Calculated properties

- amorphous InGaZnO4 of low density (4.75 g/cm³), O atom (bonded to 2 In and 1 Ga at 1.86 to 2.09 Å), defect-free, quenched sample 2: HSE06 on r2SCAN geometries (remark: such values missed their lab check; a learned potential made the glass) ¹⁷O QCC (C_Q) 4.54 MHz
- CaMgSi2O6 (amorphous), reaction Mg-O + H2O → Mg-OH + H-O of one molecule with one Mg-O bond, at one 1.91 Å bond picked as typical, with the attacked Mg bonded to 4 O, and the leaving O to 1 Si, 1 Mg and 1 Ca at angles of 98° and 142° to the bond: r2SCAN on r2SCAN+rVV10 geometries (remark: the same calculation in r2SCAN+rVV10 missed its lab check on reaction energies; a learned potential made the glass; other bonds change too; the search is unsure in glasses with a metal; the attacked bond doesn't fully break) ΔE_rxn (vs. free molecule + empty glass, negative = favourable) 0.85 eV
- α-Al2O3 [R-3c], F on O's site next to a vacancy of Al, charge -1, spin 1/2, about C1 symmetry, nucleus: O with 4 Al at 1.86 to 2.08 Å, 2.3 Å from the atom with the most spin: DD-PBE0 on HSE06 geometries isotropic hyperfine interaction with the oxygen-17 nucleus -34.1 MHz, anisotropic ¹⁷O hyperfine coupling constant b (A∥ = a + 2b) -20.0 MHz, ¹⁷O quadrupole coupling constant 3.20 MHz, spin-up minus spin-down electron count in the atom's Voronoi cell 0.113 electrons
- a-In–Ga–Zn–O with cation ratio In:Ga:Zn = 1:1:2, O atom (of a hydroxyl; neighbours Ga at 1.95 Å (which has 4 O), Zn at 2.01 Å (4 O), In at 2.35 Å (5 O); H at 0.981 Å; 0.98 Å from the defect) at interstitial H (charge +1; as a hydroxyl; nearest metals Ga at 2.5 Å, Zn at 2.6 Å, Zn at 2.6 Å, Ga at 2.7 Å and In at 2.7 Å): LAK on r2SCAN geometries (remark: such values missed their lab check; a learned potential made the glass) ¹⁷O QCC (C_Q) -5.93 MHz, η (EFG) 0.34
- a-In–Ga–Zn–O with cation ratio In:Ga:Zn = 1:3:6, O atom (bonded to 4 Zn; 3.22 Å from the defect) at an O vacancy (charge +2; the missing O was bonded to 2 Ga and 1 Zn; nearest metals Ga at 1.8 Å, Zn at 2.0 Å, Ga at 2.7 Å, Zn at 3.0 Å and Zn at 3.5 Å): r2SCAN meta-GGA (remark: not checked against measurements; a learned potential made the glass; includes a lasting rearrangement of the glass; without the cell's charged background, about 0.2 eV higher per unit of positive charge; with the core hole its sign may differ) ΔE_B(O 1s, initial state) with respect to the pristine-film O average 0.08 eV, initial-state ΔBE(O 1s) vs. the same atom without the defect 0.34 eV
- sinoite (disilicon dinitride oxide), nitrogen–silicon divacancy (v_N–v_Si), charge 0, spin 1/2, about C1 symmetry, nucleus: O with 2 Si at 1.63 Å, 2.62 Å from the atom with the most spin: DD-PBE0 on HSE06 geometries isotropic hyperfine interaction with the oxygen-17 nucleus -8.03 MHz, anisotropic ¹⁷O hyperfine coupling constant b (A∥ = a + 2b) -7.20 MHz, ¹⁷O quadrupole coupling constant -5.31 MHz, spin-up minus spin-down electron count in the atom's Voronoi cell 0.037 electrons
- Mg solute at the Σ5(310)[001] STGB in fcc Al, area per solute atom of 1.01 nm²: r2SCAN meta-GGA (remark: only its sign was checked against measurements) Rice-Wang strengthening energy per solute atom (positive = strengthening, negative = embrittling), solute in its most stable site on either fracture surface 0.21 eV, ΔW_sep (solute at its lowest-energy fracture-surface site) 0.03 J m-2
- atomic O adsorbed on Si0.5Ge0.5(100), with OH on each dimer's Si and H on its Ge, on alternate sides of the row, surface coverage 0.82 /nm²: r2SCAN+rVV10 (remark: one random arrangement of the alloy; a bond of the surface opens) min. d(O–Si), adsorbate O to surface Si 1.63 Å
- amorphous In-Zn oxide (In:Zn = 1:2), Zn atom (bonded to 4 O; to 5 O without the defect; 3.51 Å from the defect) at an O vacancy holding one H (charge +1; as H on metal; the missing O was bonded to 2 In and 2 Zn; nearest metals Zn at 1.9 Å, In at 2.1 Å, In at 2.3 Å, Zn at 2.9 Å and Zn at 3.5 Å): HSE06 on r2SCAN geometries (remark: such values missed their lab check; a learned potential made the glass) ⁶⁷Zn quadrupolar coupling constant C_Q -18.0 MHz
- H adatom on the Rh(111) surface with an initial CH3 areal density of 6.0 nm⁻², supercell area of 1.01 nm²: rev-vdW-DF2 (remark: this method missed its lab check on clean surfaces; the search may have missed a lower arrangement of the layer) formation energy w.r.t. H2 gas -0.48 eV, ΔE_ads relative to the clean surface (positive = weaker adsorption) 0.04 eV
- bare Ru(0001), MoO2Cl2 adsorbed on a full inhibitor layer of pyridine (bound by pyridine → pyridine*; 2.5 per nm²), 1.57 nm² cell: optB88-vdW//r2SCAN+rVV10 (remark: not checked against measurements; the inhibitors move aside, over an unknown barrier) adsorption energy for molecular (undissociated) adsorption, negative if favourable -1.93 eV
- Sb in place of one Ir atom 2.3 Å below the Al/Ir-terminated IrAl(110) surface: rev-vdW-DF2 height h of Sb above the top atoms of the bare surface -1.87 Å, Sb displacement from the ideal lattice site 0.47 Å, Sb–Ir NN distance 2.70 Å, Sb–Al NN distance 2.78 Å, Bader net atomic charge Q(Sb) 0.00 e, maximum displacement of the host atoms 0.54 Å